DFT results

- V2Rh3Ir3 in P-6m2: DFT (r2SCAN) nearest neighbours (V–Rh) 2.65 Å, nearest neighbours (V–Ir) 2.66 Å
- LiSrC3O3N3 in C2/c: DFT (r2SCAN) nearest neighbours (C–O) 1.28 Å, nearest neighbours (C–N) 1.34 Å, nearest neighbours (Li–O) 1.92 Å, nearest neighbours (Sr–O) 2.62 Å
- Tl2Ra2Ca2Cu3O10 in Imm2: DFT (r2SCAN) nearest neighbours (Cu–O) 1.93 Å, nearest neighbours (Tl–O) 2.01 Å, nearest neighbours (Ca–O) 2.46 Å, nearest neighbours (Ra–O) 2.83 Å
- Ni5PdB2 in Immm: DFT (r2SCAN) nearest neighbours (Ni–B) 1.99 Å, nearest neighbours (Ni–Pd) 2.54 Å
- Ba2YBi2 in Ibam: r2SCAN+rVV10 nearest neighbours (Y–Bi) 3.11 Å, nearest neighbours (Ba–Bi) 3.52 Å
- AgPtIO6 in P-31c: DFT (r2SCAN) nearest neighbours (I–O) 1.93 Å, nearest neighbours (Pt–O) 2.01 Å, nearest neighbours (Ag–O) 2.42 Å
- V2Pd6Cu in Fmmm: DFT (r2SCAN) nearest neighbours (V–Pd) 2.61 Å, nearest neighbours (Pd–Cu) 2.63 Å
- La4InGa3 in R-3m: DFT (r2SCAN) nearest neighbours (La–Ga) 3.18 Å, nearest neighbours (La–In) 3.35 Å
- LiLuMnO3 in Cmcm: r2SCAN+U nearest neighbours (Li–O) 1.87 Å, nearest neighbours (Mn–O) 1.93 Å, nearest neighbours (Lu–O) 2.25 Å
- MgAlB4 in Immm: DFT (r2SCAN) nearest neighbours (B–B) 1.75 Å, nearest neighbours (Al–B) 2.41 Å, nearest neighbours (Mg–B) 2.42 Å
- Hf8Rh3Ag in P4/mmm: DFT (r2SCAN) nearest neighbours (Hf–Rh) 2.82 Å, nearest neighbours (Hf–Ag) 3.00 Å
- Tl2HfBr5Cl in I4mm: r2SCAN+rVV10 nearest neighbours (Hf–Cl) 2.42 Å, nearest neighbours (Hf–Br) 2.59 Å, nearest neighbours (Tl–Br) 3.61 Å
- Li2Al2SeS3 in C2: DFT (r2SCAN) nearest neighbours (Al–S) 2.26 Å, nearest neighbours (Al–Se) 2.38 Å, nearest neighbours (Li–S) 2.44 Å
- TaNbSe4 in P-6m2: r2SCAN+rVV10 nearest neighbours (Ta–Se) 2.60 Å, nearest neighbours (Nb–Se) 2.61 Å
- CoSeO3·H2O in P2_1/c: r2SCAN+U+rVV10 nearest neighbours (H–O) 0.97 Å, nearest neighbours (Se–O) 1.67 Å, nearest neighbours (Co–O) 2.04 Å
- Y6ScAl2 in C2/m: DFT (r2SCAN) nearest neighbours (Sc–Al) 2.96 Å, nearest neighbours (Y–Al) 3.13 Å
- C7H5N3OS in P2_1/c: r2SCAN+rVV10 nearest neighbours (H–N) 1.06 Å, nearest neighbours (C–H) 1.08 Å, nearest neighbours (C–N) 1.29 Å, nearest neighbours (C–O) 1.36 Å, nearest neighbours (C–C) 1.39 Å, nearest neighbours (C–S) 1.65 Å
- CuAg2Zn4 in P1: DFT (r2SCAN) nearest neighbours (Cu–Zn) 2.42 Å, nearest neighbours (Zn–Zn) 2.59 Å, nearest neighbours (Ag–Zn) 2.61 Å
- Zr3Ti2Pt3 in P63/mcm: DFT (r2SCAN) nearest neighbours (Ti–Ti) 2.59 Å, nearest neighbours (Ti–Pt) 2.78 Å, nearest neighbours (Zr–Pt) 2.79 Å
- Li2UCl6 in P-31m: r2SCAN+U nearest neighbours (Li–Cl) 2.58 Å, nearest neighbours (U–Cl) 2.65 Å
- La3Pt3Ga8 in C2/m: DFT (r2SCAN) nearest neighbours (Pt–Ga) 2.54 Å, nearest neighbours (La–Ga) 3.06 Å
- LaP6N12H4 in Aem2: DFT (r2SCAN) nearest neighbours (N–H) 1.02 Å, nearest neighbours (P–N) 1.59 Å, nearest neighbours (La–N) 2.59 Å
- Y3Mg3Ni2 in C2/m: DFT (r2SCAN) nearest neighbours (Ni–Ni) 2.55 Å, nearest neighbours (Mg–Ni) 2.59 Å, nearest neighbours (Y–Ni) 2.74 Å, nearest neighbours (Y–Mg) 3.20 Å
- Sr2Ca2Bi2S in I4/mmm: r2SCAN+rVV10 nearest neighbours (Ca–S) 2.60 Å, nearest neighbours (Sr–S) 3.02 Å, nearest neighbours (Sr–Bi) 3.37 Å